Simulation summary

| Crystal | Symmetry | Theory | Highest zone-centre line's slope with pressure [cm⁻¹ per GPa] | Highest zone-centre line's Grüneisen parameter | Highest Raman-active line's slope with pressure [cm⁻¹ per GPa] | Least Grüneisen parameter of a zone-centre line above 50 cm⁻¹ | Bulk modulus under hydrostatic pressure [GPa] | Highest vibration at Γ, without the longitudinal shift [cm⁻¹] |
|---|---|---|---|---|---|---|---|---|
| HfGeF$_{8}$ | C2/c | r2SCAN+rVV10 | -2.92 | -0.07 | -2.92 | -1.09 | 19 | 783 |